Computed values

Crystal  Space group  Functional  Formation energy per atom [eV atom⁻¹]
ordered Hf0.25Zr0.75Si0.5Ge0.5  Pm  GGA-PBEsol  -0.93